monoclinic ZrO2 (P21/c), -2.25% biaxial strain in the (010) plane / DFT (LDA) (remark: doubtful) / nearest-neighbor distance averaged over all atoms 2.039 Å / shortest Zr–neighbor distance in the first coordination shell 2.008 Å
Sn2SbNbO6 (Amm2) / r2SCAN+rVV10 / me* 0.38 mₑ
Si2CGe (P3m1), uniaxial strain ε = -2.25% along [0001] / DFT-PBE / density of electronic states g(E) within roughly 0.4 eV on either side of the Fermi level 0.155 states/eV per atom / strain energy Es 4.796 meV atom⁻¹ / uniaxial normal stress (compression negative) -4.809 GPa
AlGaIn2As4 (Pmm2), -0.8% (100) biaxial strain / PBE+D4 / computed VBM–CBM gap 0.30 eV
hafnium titanate (Pmc2_1) / DFT-HSE06 / computed VBM–CBM gap 4.34 eV; vs expt.: HfTiO4 (orthorhombic, Pbcn): optical gap = 3.42 eV (nanostructure, nanocrystalline sputtered film, allowed indirect transition, optical transmission)
ZnCuO2 (P-4m2) / DFT-PBE / density of electronic states g(E) within roughly 0.2 eV on either side of the Fermi level 0.614 states/eV per atom / mean magnitude of the group velocity on the Fermi surface 1.913 10⁵ m/s / spin polarization around the Fermi energy -48.43 % / shear modulus (VRH average) 28.69 GPa / Hill Young's modulus EH 80.06 GPa / elastic stiffness constant C11 179.7 GPa
delta-SnAu, +2% (10-10) biaxial strain / DFT-r2SCAN / density of electronic states g(E) within roughly 0.2 eV on either side of the Fermi level 0.317 states/eV per atom / mean magnitude of the group velocity on the Fermi surface 11.69 10⁵ m/s / average in-plane normal stress (+ tensile, − compressive) 1.546 GPa
lithium thioindate (P3m1) / DFT-PBEsol / formation energy per atom -0.87 eV atom⁻¹